Simulation summary

RPBE on r2SCAN geometries run on TiSi2 (Cmcm), Ga migration by the vacancy mechanism, on Si's site, paired with a vacancy of Si, axes a < c < b (remark: not checked against measurements) finished: solute-vacancy binding energy (positive if they attract) = -0.06 eV